crystal; symmetry; system; method; result; experiment
strontium manganese iridium phosphide SrMnIrP2; I-4m2; -; PBEsol; "a-axis length 3.931 Å; cell parameter along the c axis 11.14 Å; ρ_calc 7.654 g/cm3; mean nearest-neighbour (NN) spacing 2.467 Å"; -
ordered Si0.5Ge0.125Sn0.375; Pmm2; +1.6% (010) biaxial strain; r2SCAN; "a-axis length 4.236 Å; unit-cell parameter b 8.188 Å; cell parameter along the c axis 6.024 Å; ρ_calc 4.300 g/cm3; mean nearest-neighbour (NN) spacing 2.508 Å; shortest Si–neighbor distance in the first coordination shell 2.429 Å"; -
BiSeI; Cmc21; -; r2SCAN+D3(BJ); "a-axis length 4.215 Å; unit-cell parameter b 7.298 Å; cell parameter along the c axis 13.59 Å; ρ_calc 6.591 g/cm3; mean nearest-neighbour (NN) spacing 2.984 Å; mean I–neighbor distance (3 nearest neighbors) 3.243 Å"; BiSeI (Pnma): density = 7.16 g/cm³ (298 K, X-ray)
calcium aluminum telluride Ca3Al2Te6; R3; -3% (0001) biaxial strain; PBEsol; "a-axis length 8.330 Å; cell parameter along the c axis 19.24 Å; ρ_calc 4.049 g/cm3; mean nearest-neighbour (NN) spacing 2.716 Å; shortest Al–neighbor distance in the first coordination shell 2.571 Å; first-shell Al bond distance (max.) 2.675 Å"; -